Crystal; System; Functional; Remark; Eth (thermochemical, 0 K) [eV]
electron-induced dipolar dissociation of gaseous ReO(OH) into O⁻ and Re(OH)⁺; -; B2GP-PLYP-D3(BJ)//ωB97X-D3(BJ); not checked against measurements; 13.30
gas-phase ion-pair formation e⁻ + SiH3(hmds) → SiH3⁻ + hmds⁺ (rearranged) + e⁻; hmds: bis(trimethylsilyl)amido; ωB97M-V//ωB97X-D3(BJ); not checked against measurements; 8.75